1. clean cobalt (0001) surface, reaction Ru(tmm)(CO)3 → C7H5O3Ru* + H* (by C-H scission; Ru(tmm)(CO)3 = tricarbonyl(trimethylenemethane)ruthenium) at a full inhibitor layer of acetylacetone (enol) (bound by Hacac → C5H7O2* + ½ H2; 2.7 per nm²), less one molecule per cell,, 1.47 nm² slab cell, gas phase at 10 Pa: transition-state theory on optB88-vdW//r²SCAN+rVV10 (remark: not checked against measurements; an unconfirmed saddle; assumes that the H is carried off; no path to this product was searched; the inhibitors move aside, over an unknown barrier; with estimated vibrations) log10 of the net rate per site in s⁻¹, ignoring competing reactions (150 °C) 2.2, log10 of the net rate per site in s⁻¹, ignoring competing reactions (250 °C) 3.9, log10 of the net rate per site in s⁻¹, ignoring competing reactions (350 °C) 4.1
2. Al(N(CH3)2)(EtCp) adsorbed on Al/Ir-terminated IrAl(110): r²SCAN+rVV10//rev-vdW-DF2 (remark: the same calculation in rev-vdW-DF2 missed its lab check) formation energy (against Al(s), CH4(g), NH3(g) and H2(g)) 6.01 eV
3. Si, substitutional gold atom, total magnetic moment 1 μB for q = 0 and 0 μB for q = -1: HISS (remark: the spin is unsure; a lower electronic state was found; such values missed their lab check) vertical emission energy if radiative (electron capture at charge 0) 0.51 eV, vertical photoionization energy (electron release from charge -1) 0.81 eV, vertical emission energy if radiative (hole capture at charge -1) 0.61 eV, vertical photoionization energy (hole release from charge 0) 0.91 eV
4. alpha-Al2O3 (R-3c), Br on O's site, charge +1, no free-carrier scattering, 1e20 defects/cm³: HSE06 (partly with r²SCAN force constants) + T-matrix and Boltzmann transport (remark: the same calculation in r2SCAN missed its lab check on dopants that give free carriers) mean phonon-defect scattering rate from the mass change alone (2 THz) 0.49 ns⁻¹, mean phonon-defect scattering rate from the mass change alone (3 THz) 3.4 ns⁻¹, mean phonon-defect scattering rate from the mass change alone (4 THz) 20 ns⁻¹, mean phonon-defect scattering rate from the mass change alone (6 THz) 140 ns⁻¹, mean phonon-defect scattering rate from the mass change alone (8 THz) 68 ns⁻¹, mean phonon-defect scattering rate from the mass change alone (12 THz) 30 ns⁻¹
5. HfO2:Ca (Pca2₁, 3.12% cation-site substitution, 1.56% of O sites vacant for charge balance), (111) film, -1% biaxial strain, Hf31CaO63 SQS cell, homogeneous polarization switching via Pbcm with O crossing the cation planes: r²SCAN (remark: not checked against measurements) switching barrier 172.7 meV per formula unit, energy of the reversed state relative to the start, with the dopants left in place 0.3 meV per formula unit, spontaneous polarization (half the charge switched along c) 66.7 μC/cm²
6. wet chemical oxidation of the Ge-Si bond in SiGe (cluster model GeH(OH)2-SiH3) by aqueous H2O2, stepwise oxidation mechanism, 3 additional explicit waters, etchant concentration 1 mol/L: ωB97M-V/SMD//B3LYP-D4 (remark: this method missed its lab check; in ωB97M-V/SMD it lies below a neighboring minimum, so is no barrier from that side) Gibbs energy of the first transition state relative to the separated reactants (Si-O forms and 2 H transfers, 25 °C) 80.0 kJ/mol
7. Br-adsorbed TiN(100) (θ = 16.8 Br/nm², initially adsorbate-free surface), reaction HBr(g) → Br(surface) + 1/2 H2(g), simulation cell with a 0.71 nm² cross-section parallel to the surface: rev-vdW-DF2//r²SCAN+rVV10 (remark: not checked against measurements; a rebuilt layer, which a real surface needn't reach; the slab may be too thin) mean reaction energy (from zero up to this coverage) -0.51 eV
8. monoclinic HfO2 (P21/c), niobium dopant on a hafnium site next to an oxygen-site vacancy, O site, CN = 3 (Hf), d_avg = 2.08 Å, M = 1 μB (q = -2), 2 μB (q = -3), metastable at q = -2: DD-r²SCAN (remark: a lower electronic state was found; the spin is unsure; such barriers missed their lab check, and real ones can be far lower) classical capture barrier from the configuration-coordinate curves (electron capture at charge -2) 0.00 eV, Marcus capture barrier (electron capture at charge -2) 0.00 eV
9. Al(N(CH3)3) adsorbed on Ru(0001): optB88-vdW//rev-vdW-DF2 (remark: the same calculation in rev-vdW-DF2 missed its lab check) formation energy (against Al(s), CH4(g), NH3(g) and H2(g)) 0.09 eV
10. reaction Mo((CH3)3CN)* → Mo* + (CH3)3CN* on Mo/N-terminated β-Mo2N(001): rev-vdW-DF2 (remark: this method missed its lab check; the program warned about an electronic state; the barrier may be too low, as DFT didn't follow the whole path) activation barrier from the adsorbed reactant 1.04 eV
11. TaN (P-6m2), structure type WC, tensile axis ∥ [0001], other σ_ij = 0: RPBE true tensile stress (at 1% tensile strain) 7.12 GPa, true tensile stress (at 2.5% tensile strain) 17.2 GPa, true tensile stress (at 5% tensile strain) 32.4 GPa, true tensile stress (at 7.5% tensile strain) 45.9 GPa, true tensile stress (at 10% tensile strain) 57.9 GPa, true tensile stress (at 12.5% tensile strain) 68.4 GPa
12. Hf0.5Zr0.5O2 with the monoclinic P21/c structure, Al acceptors on 12.5% of the cation sublattice, O-site vacancies (3.12%) providing charge compensation, in-plane cell vectors of the polar phase's (111) plane scaled by +2% biaxial strain, own orientation of lowest energy, one special quasi-random Hf14Zr14Al4O62 cell: r²SCAN+rVV10 density 7.661 g/cm³, effective polar phonon frequency 306 cm-1